r²SCAN gives Zr3PdPt2Ga2Al (Amm2) an elastic constant (C44) of 76.3 GPa, an elastic constant (C55) of 88.7 GPa and an elastic constant (C66) of 91.3 GPa.
r²SCAN gives Bi4CoS7 (C2/m) an elastic constant (C44) of 11.2 GPa, an elastic constant (C55) of 20.2 GPa, an elastic constant (C66) of 36.7 GPa, an elastic constant (C15) of 1.9 GPa, an elastic constant (C25) of -1.3 GPa and an elastic constant (C35) of -0.9 GPa.
r²SCAN predicts that barium zinc fluoride (Pnma) has an elastic constant (C44) of 28.7 GPa, an elastic constant (C55) of 18.4 GPa and an elastic constant (C66) of 44.3 GPa.
r²SCAN+rVV10 predicts that C8H6Br2Cl2CuN4 (P2_1/c) has an elastic constant (C46) of -2.1 GPa.